Calculated properties

PBEsol gives Mg2Sn2Se3Te3 in Cm, #8 a density of 5.609 g/cm³, a mean distance to the nearest neighbour of 2.718 Å, a lattice constant a of 20.67 Å, a lattice constant b of 3.878 Å, a lattice constant c of 7.109 Å and a β of the conventional cell of 109.8 °.
PBEsol gives Sr2HfMoN4 in C2/m a density of 8.014 g/cm³, a mean distance to the nearest neighbour of 2.261 Å, a lattice constant a of 11.76 Å, a lattice constant b of 3.220 Å, a lattice constant c of 5.605 Å and a β of the conventional cell of 99.17 °.
PBE gives SnSi7 in R3m, #160 a density of 2.957 g/cm³, a mean distance to the nearest neighbour of 2.389 Å, a lattice constant a of 3.964 Å, a lattice constant c of 39.03 Å and a mean distance from the Sn site to its 4 nearest neighbours of 2.542 Å.
r2SCAN gives GeSi7C8 in Pm, #6 a density of 3.605 g/cm³, a mean distance to the nearest neighbour of 1.887 Å, a lattice constant a of 5.362 Å, a lattice constant b of 3.096 Å, a lattice constant c of 10.14 Å and a β of the conventional cell of 90.01 °.
PBEsol gives PbSi3C3Sn in P3m1, #156 a density of 5.867 g/cm³, a mean distance to the nearest neighbour of 2.032 Å, a lattice constant a of 3.209 Å, a lattice constant c of 14.16 Å and a mean distance from the Pb site to its 4 nearest neighbours of 3.106 Å.
PBE+D3(BJ) predicts that SnMoS2Se2 in P3m1, #156 has a density of 5.825 g/cm³, a mean distance to the nearest neighbour of 2.553 Å, a lattice constant a of 3.432 Å, a lattice constant c of 12.20 Å and a mean distance from the Sn site to its 6 nearest neighbours of 2.629 Å.
PBEsol gives ScGa2Al3N6 in P3m1, #156 a density of 4.249 g/cm³, a mean distance to the nearest neighbour of 1.926 Å, a lattice constant a of 3.172 Å, a lattice constant c of 15.67 Å and a mean distance from the Ga site to its 4 nearest neighbours of 1.945 Å.
rev-vdW-DF2 gives Sn4Se5Te3 in Pm a density of 5.692 g/cm³, a mean distance to the nearest neighbour of 2.777 Å, a lattice constant a of 6.943 Å, a lattice constant b of 3.919 Å, a lattice constant c of 13.47 Å and a β of the conventional cell of 94.54 °.
r2SCAN gives SnTe2 in Pa-3, #205 a density of 5.649 g/cm³, a mean distance to the nearest neighbour of 2.920 Å, a lattice constant a of 7.604 Å and a mean distance from the Sn site to its 6 nearest neighbours of 3.207 Å.
PBE gives YSc2AlN4 in Cccm, #66 a density of 4.616 g/cm³, a mean distance to the nearest neighbour of 2.206 Å, a lattice constant a of 6.469 Å, a lattice constant b of 9.002 Å and a lattice constant c of 6.469 Å.
rev-vdW-DF2 gives Mn2SbCl in P4mm, #99 a density of 4.952 g/cm³, a mean distance to the nearest neighbour of 2.481 Å, a lattice constant a of 3.933 Å, a lattice constant c of 5.791 Å and a mean distance from the Sb site to its 4 nearest neighbours of 2.649 Å.
PBE gives SnHgZnTe3 in P3m1, #156 a density of 5.728 g/cm³, a mean distance to the nearest neighbour of 2.820 Å, a lattice constant a of 4.534 Å, a lattice constant c of 12.50 Å and a mean distance from the Sn site to its 4 nearest neighbours of 3.139 Å.
PBE predicts that LuRh2As2 in P4/nmm, #129 has a density of 9.973 g/cm³, a mean distance to the nearest neighbour of 2.571 Å, a lattice constant a of 4.054 Å, a lattice constant c of 10.75 Å and a mean distance from the Lu site to its 16 nearest neighbours of 3.238 Å.
PBE predicts that SrCaCo2O4 in I4/mmm, #139 has a density of 5.108 g/cm³, a mean distance to the nearest neighbour of 2.081 Å, a lattice constant a of 5.424 Å, a lattice constant c of 6.840 Å and a mean distance from the Co site to its 4 nearest neighbours of 1.918 Å.
PBE gives TiTa in Cmmm, #65 a density of 10.74 g/cm³, a mean distance to the nearest neighbour of 2.842 Å, a lattice constant a of 3.286 Å, a lattice constant b of 4.642 Å, a lattice constant c of 4.638 Å and a mean distance from the Ta site to its 8 nearest neighbours of 2.843 Å.
PBEsol predicts that GeTe in P63/mmc, #194 has a density of 6.387 g/cm³, a mean distance to the nearest neighbour of 2.967 Å, a lattice constant a of 4.088 Å, a lattice constant c of 7.193 Å and a shortest distance from Ge to another atom of 2.967 Å. When GeTe (R3m) is measured, the density is 6.14 g/cm³.
PBEsol gives Cs4Sb3Cl3 in Cm, #8 a density of 3.620 g/cm³, a mean distance to the nearest neighbour of 3.137 Å, a lattice constant a of 11.76 Å, a lattice constant b of 9.473 Å, a lattice constant c of 9.494 Å and a β of the conventional cell of 119.5 °.
r2SCAN gives ZrTi2VSi8 in Pmm2, #25 a density of 4.414 g/cm³, a mean distance to the nearest neighbour of 2.499 Å, a lattice constant a of 3.537 Å, a lattice constant b of 3.583 Å, a lattice constant c of 13.73 Å and a mean distance from the V site to its 10 nearest neighbours of 2.604 Å.
PBEsol predicts that BaCaZr2O6 in Cmmm has a density of 5.401 g/cm³, a mean distance to the nearest neighbour of 2.197 Å, a lattice constant a of 8.132 Å, a lattice constant b of 8.259 Å, a lattice constant c of 4.174 Å and a shortest distance from Zr to another atom of 2.068 Å.
rev-vdW-DF2 predicts that PbMoS2Se2 in Cm, #8 has a density of 6.369 g/cm³, a mean distance to the nearest neighbour of 2.527 Å, a lattice constant a of 11.94 Å, a lattice constant b of 3.371 Å, a lattice constant c of 6.955 Å and a β of the conventional cell of 101.9 °.
PBEsol gives Cu4Al3GaO8 in P-3m1, #164 a density of 5.448 g/cm³, a mean distance to the nearest neighbour of 1.870 Å, a lattice constant a of 2.877 Å, a lattice constant c of 22.65 Å and a mean distance from the Al site to its 6 nearest neighbours of 1.918 Å.
PBE gives HfZrSi2O8 in C222, #21 a density of 5.416 g/cm³, a mean distance to the nearest neighbour of 1.844 Å, a lattice constant a of 5.304 Å, a lattice constant b of 9.893 Å, a lattice constant c of 5.304 Å and a mean distance from the Si site to its 6 nearest neighbours of 1.850 Å.
PBEsol gives Rb2BrCl in P4/mmm a density of 3.751 g/cm³, a mean distance to the nearest neighbour of 3.453 Å, a lattice constant a of 5.636 Å, a lattice constant c of 3.990 Å and a mean distance from the Rb site to its 8 nearest neighbours of 3.453 Å.
PBEsol predicts that RbRu2O6 in Fd-3m has a density of 5.040 g/cm³, a mean distance to the nearest neighbour of 2.027 Å, a lattice constant a of 10.04 Å and a mean distance from the Ru site to its 6 nearest neighbours of 1.893 Å.